{"compound": "an isolated pair of neutral K and Zr atoms", "system": "lowest electronic state found, spin-unrestricted", "method": "scalar-relativistic CCSD(T)", "remark": "unlike r2SCAN's", "net number of unpaired spins (1.2 Å apart)": 3}
{"compound": "gas-phase reaction e + ZnCl(NiPr2) → ZnCl + NiPr2⁺ + 2e with rearrangement of the cation", "method": "ωB97M-V//ωB97X-D3(BJ)", "remark": "not checked against measurements", "thermochemical threshold energy at 0 K [eV]": 8.12}
{"compound": "cubic Au", "space_group": "Fm-3m", "system": "titanium on the gold sublattice at the γ_us configuration for (111) slip by 1/6[11-2]", "method": "r2SCAN", "magnetic moment of Ti (on the site nearest the fault plane) [μB]": 0.77, "magnetic moment of Ti (far from the fault) [μB]": 0.70}
{"compound": "an extra Ru atom in amorphous Ga2O3", "system": "charge +3, Fermi level at mid-gap, mean over cells' lowest sites", "method": "r2SCAN", "remark": "not checked against measurements; a learned potential made the glass", "solution energy (against bulk Ru) [eV]": 0.10, "solution energy (against a free Ru atom) [eV]": -6.17}